Within r2SCAN+U, the VSiO3 (22-1) surface (C2/c, No. 15) is found to have a γ_surf of 1.3 J m-2.
Within r2SCAN, the (01-11) surface of LuYO2(O2) (P3m1, No. 156) is found to have a γ_surf of 0.4 J m-2.
the Zr2Zn (103) surface (I4/mmm, No. 139) was studied in r2SCAN, where its γ_surf equals 1.7 J m-2.
the Mn3Sn2 (101) surface (Pnma, No. 62) was studied in r2SCAN, where its γ_surf equals 1.0 J m-2.